Calculated properties

glassy InGaZnO4, O atom (bonded to 3 In and 1 Zn; 3.24 Å from the defect) at an O vacancy (charge 0; the missing O was bonded to 1 In, 1 Ga and 2 Zn; nearest metals In at 1.7 Å, Zn at 1.9 Å, Zn at 2.1 Å, Ga at 2.6 Å and In at 3.3 Å)
functional: r2SCAN
remark: not checked against measurements; a learned potential made the glass; with the core hole its sign may differ
initial-state O 1s binding energy relative to the average for oxygen in the defect-free film: 0.16 eV
initial-state chemical shift of the O 1s XPS binding energy from the same atom's defect-free value: -0.02 eV